DFT results

NH3(ad) → NH2(ad) + H(ad) on Cp/Ir(111) (Cp precoverage 1.9 × 10¹⁴ cm⁻²), slab cell with a surface area of 1.61 nm² | harmonic transition-state theory on optB88-vdW//rev-vdW-DF2 (remark: the same calculation in rev-vdW-DF2 missed its lab check on clean surfaces' barriers; the layer rearranges into a lower form than its reference; the layer has a lower arrangement that the search missed) | log₁₀(k_−1/s⁻¹), reverse step, per site with θ = 1 for each reacting adsorbate, T = 300 °C 6.4
reaction MoCp2Cl2* + Al(CH3)2* → MoCp2Cl* + Al(CH3)2Cl* on Mo(110) | harmonic transition-state theory on rev-vdW-DF2 (remark: this method missed its lab check on barriers; an adsorbate's ring lies on the surface, and has nearly left its metal; only an estimate, as no saddle converged) | log₁₀(k_−1/s⁻¹), reverse step, per site with θ = 1 for each reacting adsorbate, T = 300 °C -21.7